DFT results

amorphous SiO2 with a surface Si-CH3 density of 4.1 nm⁻², surface Si atom (bonded to 2 O and C, and to I of the adsorbate; 1.8 Å below the adsorbate-free surface's top heavy atom) beside reacted HfI4 (split into HfI3 (on O) and I (on Si)), θ = 0.69 nm⁻² by r²SCAN+rVV10 (remark: one small patch, and a learned potential made the glass; other products may be lower) => smallest bonded Si–O distance 1.62 angstrom, max. Si-O bond distance 1.64 angstrom, silicon–carbon bond length 1.83 angstrom, r(Si_surf–I_ads) 2.47 angstrom